Simulation summary

Calculations on Au2Ga2Te3Se (C2, No. 5) with vdW-DF3-opt2 (remark: doubtful: the cell and its end members may not have kept one structure) yield an AuGaTe2–AuGaSe2 mixing energy (I-42d endmembers as reference) of 7.357 meV atom⁻¹.